Task: estimate the PBEsol result for a neutral Al vacancy (site 2 of 3) in Al6 Ni5 Pt1 in P4/mmm (48-atom cell).
Answer: density of states within about 0.4 eV of the Fermi level 0.421 states/eV per atom